Computed values

| Formula | System | Functional | Remark | Result |
|---|---|---|---|---|
| gaseous GaCl2I | name: dichloroiodogallium | PBE0-D3(BJ)//ωB97X-D3(BJ) | - | vertical ionization energy 10.17 eV |
| gaseous W(NtBu)2(NMe2)2 | name: bis(tert-butylimido)bis(dimethylamido)tungsten (BTBMW) | PBE0-D3(BJ)//ωB97X-D3(BJ) | not checked against measurements | vertical ionization energy 6.89 eV; adiabatic ionisation energy 6.89 eV; adiabatic electron affinity 0.01 eV; vertical detachment energy of the anion 1.06 eV |
| gaseous Hf(NMe2)4 | name: tetrakis(dimethylamido)hafnium (TDMAH) | B2GP-PLYP-D3(BJ)//ωB97X-D3(BJ) | not checked against measurements | vertical ionization energy 7.54 eV; adiabatic ionisation energy 6.89 eV |
| gaseous BCl2 | name: boron dichloride | ωB97M-V//ωB97X-D3(BJ) | not checked against measurements | vertical ionization energy 8.65 eV; vertical EA 0.74 eV; adiabatic electron affinity 1.43 eV; vertical detachment energy of the anion 2.21 eV |
| gaseous CI4 | name: tetraiodomethane | r²SCAN-D4//ωB97X-D3(BJ) | this method's mean absolute error is over its lab check's limit | vertical ionization energy 8.53 eV |
| gaseous NiCl2(PH3) | name: dichloro(phosphine)nickel | PBE0-D3(BJ)//ωB97X-D3(BJ) | not checked against measurements | vertical ionization energy 9.56 eV; adiabatic ionisation energy 9.09 eV; vertical EA 2.18 eV; adiabatic electron affinity 2.44 eV; vertical detachment energy of the anion 2.73 eV |
| gaseous TiCl3I | name: trichloroiodotitanium | CCSD(T)//ωB97X-D3(BJ) | - | vertical ionization energy 10.09 eV |
| gaseous Mg(iPr-amd) | name: (N,N'-diisopropylacetamidinato)magnesium | B2GP-PLYP-D3(BJ)//ωB97X-D3(BJ) | not checked against measurements | vertical ionization energy 5.80 eV; adiabatic ionisation energy 5.64 eV; vertical EA 0.25 eV; adiabatic electron affinity 0.41 eV; vertical detachment energy of the anion 0.52 eV |
| gaseous Sn(allyl)2 | name: bis(allyl)tin | r²SCAN-D4//ωB97X-D3(BJ) | not checked against measurements | vertical ionization energy 7.44 eV; adiabatic IP (cation undergoes rearrangement) 6.96 eV; adiabatic electron affinity including structural rearrangement of the anion 0.80 eV; VDE (rearranged anion) 1.38 eV |
| gaseous Al(SiMe3)Cl | name: chloro(trimethylsilyl)aluminium | r²SCAN-D4//ωB97X-D3(BJ) | not checked against measurements | vertical ionization energy 7.00 eV; adiabatic IP (cation undergoes rearrangement) 6.28 eV; vertical EA 0.89 eV; adiabatic electron affinity 1.34 eV; vertical detachment energy of the anion 1.66 eV |
| gaseous Rh(Me-amd)2 | name: bis(N,N'-dimethylacetamidinato)rhodium | ωB97M-V//ωB97X-D3(BJ) | not checked against measurements | vertical ionization energy 6.56 eV; vertical EA 0.29 eV; adiabatic electron affinity 0.58 eV; vertical detachment energy of the anion 0.72 eV |
| gaseous Al(PH3) | name: (phosphine)aluminium | CCSD(T)//ωB97X-D3(BJ) | not checked against measurements | vertical ionization energy 5.58 eV; adiabatic ionisation energy 5.41 eV; vertical EA 0.32 eV; adiabatic electron affinity 0.46 eV; vertical detachment energy of the anion 0.57 eV |
| gaseous SiMe2Br | name: bromodimethylsilicon | B2GP-PLYP-D3(BJ)//ωB97X-D3(BJ) | not checked against measurements | vertical ionization energy 7.75 eV; adiabatic ionisation energy 6.65 eV; vertical EA 0.79 eV; adiabatic electron affinity 1.57 eV; vertical detachment energy of the anion 2.25 eV |
| gaseous GeH2Me2 | name: dimethylgermane | PBE0-D3(BJ)//ωB97X-D3(BJ) | not checked against measurements | vertical ionization energy 10.54 eV; adiabatic ionisation energy 9.52 eV |
| gaseous TiOCl2 | name: dichlorooxotitanium | B2GP-PLYP-D3(BJ)//ωB97X-D3(BJ) | not checked against measurements | vertical ionization energy 12.29 eV; adiabatic ionisation energy 11.04 eV; vertical EA 1.97 eV; adiabatic electron affinity 2.30 eV; vertical detachment energy of the anion 2.48 eV |
| gaseous ReBr4 | name: rhenium tetrabromide | ωB97M-V//ωB97X-D3(BJ) | not checked against measurements | vertical ionization energy 8.50 eV; adiabatic ionisation energy 8.02 eV; vertical EA 2.93 eV; adiabatic electron affinity 3.67 eV; vertical detachment energy of the anion 4.53 eV |
| gaseous SiF2(OtBu) | name: (tert-butoxo)difluorosilicon | B2GP-PLYP-D3(BJ)//ωB97X-D3(BJ) | not checked against measurements | vertical ionization energy 8.94 eV; adiabatic ionisation energy 7.38 eV; vertical EA 0.94 eV; adiabatic electron affinity 1.87 eV; vertical detachment energy of the anion 2.81 eV |
| gaseous Si(NMe2)2(OH) | name: bis(dimethylamido)(hydroxo)silicon | ωB97M-V//ωB97X-D3(BJ) | not checked against measurements | vertical ionization energy 6.79 eV; adiabatic ionisation energy 5.29 eV; vertical EA 0.40 eV; adiabatic electron affinity 1.20 eV; vertical detachment energy of the anion 1.98 eV |
| gaseous Cu(CNMe) | name: (methyl isocyanide)copper | ωB97M-V//ωB97X-D3(BJ) | not checked against measurements | vertical ionization energy 5.35 eV; adiabatic ionisation energy 5.34 eV; adiabatic electron affinity (anion is a weakly bound complex of fragments) 0.89 eV; VDE of the anionic complex of weakly interacting fragments 1.54 eV |
| gaseous Hf(OiPr)2 | name: diisopropoxohafnium | PBE0-D3(BJ)//ωB97X-D3(BJ) | not checked against measurements | vertical ionization energy 6.25 eV; adiabatic ionisation energy 5.78 eV; adiabatic electron affinity 0.25 eV; vertical detachment energy of the anion 0.53 eV |
| gaseous CuCp(PF3) | name: (cyclopentadienyl)(trifluorophosphine)copper | B2GP-PLYP-D3(BJ)//ωB97X-D3(BJ) | not checked against measurements | vertical ionization energy 8.26 eV; adiabatic ionisation energy 8.02 eV; adiabatic electron affinity 0.08 eV; vertical detachment energy of the anion 2.93 eV |
| gaseous GeMe(OH)2 | name: dihydroxo(methyl)germanium | B2GP-PLYP-D3(BJ)//ωB97X-D3(BJ) | not checked against measurements | vertical ionization energy 8.05 eV; adiabatic ionisation energy 6.89 eV; vertical EA 1.06 eV; adiabatic electron affinity 1.81 eV; vertical detachment energy of the anion 2.46 eV |
| gaseous NFBr2 | name: dibromofluoroamine | PBE0-D3(BJ)//ωB97X-D3(BJ) | - | vertical ionization energy 10.32 eV |
| gaseous Mo(CO)2(PMe3) | name: dicarbonyl(trimethylphosphine)molybdenum | r²SCAN-D4//ωB97X-D3(BJ) | not checked against measurements | vertical ionization energy 6.85 eV; adiabatic ionisation energy 6.60 eV; vertical EA 0.83 eV; adiabatic electron affinity 0.91 eV; vertical detachment energy of the anion 0.92 eV |